Simulation summary

At the DFT-r2SCAN level, NaGeS2 in P2/m shows an average Bader volume of Na of 9.6 Å^3, an average Bader volume of Ge of 15.3 Å^3 and an average Bader volume of S of 34.7 Å^3. At the DFT-r2SCAN level, Li4ReO5 in P-1 shows a distance to the convex hull of 15 meV per atom, a cohesive energy of 4.90 eV/atom, a ρ_calc of 5.57 g/cm³ and a formation enthalpy with spin-orbit coupling of -2.090 eV/atom. At the DFT-HSE06 level, the potassium lead cobalt oxide K2PbCoO4 in I-4 shows a calculated Eg of 1.13 eV. At the r2SCAN+rVV10 shifted to the HSE06 gap level, C3H9Br2N in P21/c shows a direct absorption onset at α = 1 μm⁻¹ of 5.78 eV, a calculated E_onset − Eg of 0.06 eV, a direct absorption onset at α = 10 μm⁻¹ of 5.86 eV, a 589 nm absorption coefficient due to k-conserving transitions of 0.00 per μm and an ideal solar cell efficiency for a 0.5 μm thick absorber with direct absorption only of 0.0 %. According to DFT-r2SCAN, La4Ge2C in Cmce has a real dielectric function ε1(633 nm) of 7.2 and an imaginary part of the relative permittivity at 633 nm of 14. At the GW (G₀W₀@r2SCAN) level, SnMg2SiAs4 in I-4 shows a calculated Eg of 2.12 eV. According to r2SCAN+rVV10 shifted to the HSE06 gap, In2BaTe2Se2 in Cccm has a real part of the refractive index for E ∥ a at 589 nm of 3.02, a refractive index nb at 589 nm of 2.58 and an index of refraction for c-polarized light (589 nm) of 2.90. According to DFT-r2SCAN, Li4GeRuO6 in C2 has an average spin moment ms per Ru site including the moments it induces of 2 μB.